Calculated properties

TiHfO in P2/c, 2/2 superlattice / r2SCAN / average volume per atom 13.7 Å³ per atom
CsKCAs2 in Cm, 1 + 1 superlattice / HSE06 / average volume per atom 37.7 Å³ per atom